Calculated properties

Compound  Space group  System  Method  Specific surface energy [J/m²]
ordered Sc0.25In0.5Al0.25N (100) surface  #82  7.2 Å film  PET-OMat-S (machine-learned potential)  2.51